{"formula": "Y₃Cu₃Sb₄ (yttrium copper antimonide)", "sg": "I4̄3d", "case": "(110) facet, half a plane of Sb termination above YCu", "xc": "DFT-r2SCAN", "calculated gap at face [eV]": 0.17}
{"formula": "C₇H₉Cl₄Hg₂NO(1̄11) surface", "sg": "P1̄", "case": "H termination above H and H", "xc": "r2SCAN+rVV10", "calculated gap at face [eV]": 3.28}
{"formula": "Ba₂GaSbS₅(010) surface", "sg": "Pnma", "case": "Ba termination above S", "xc": "r2SCAN+rVV10", "calculated gap at face [eV]": 2.54}
{"formula": "CuInGa₄Se₈ (copper indium gallium selenide)", "sg": "P4̄2m", "case": "(001) facet, half a plane of Cu termination above 2 Se", "xc": "r2SCAN+rVV10", "calculated gap at face [eV]": 0.73}